TiSnS₄ (space group #10) was studied in LDA, where its calculated band gap equals 0.00 eV.

ZrTiSe₄ (space group #4) was studied in PBE (remark: doubtful: the gap is so narrow that the bands may be crossed or inverted), where its calculated band gap equals 0.09 eV.

Within WC, Fe₂Co (space group #155) is found to have a calculated band gap of 0.00 eV.

Within optB86b-vdW, In₃GaSb₂P₂ (space group #35) (at p = 3 GPa) is found to have a calculated band gap of 0.00 eV.

Within PBE, HfSiO₄ (space group #166) is found to have a calculated band gap of 4.75 eV. When HfSiO4 (amorphous) is measured, the band gap is 6.0 eV.

Cd6S3Se2Te (space group Cm) (-1.5% uniaxial strain along [001]) was studied in HSE06@PBE, where its calculated band gap equals 1.34 eV.

AlB7N8 (space group P-6m2) was studied in PBE+D3(BJ), where its calculated band gap equals 2.38 eV.

Within HSE06@PBE, Al₃As₂Sb (space group #21) is found to have a calculated band gap of 1.50 eV.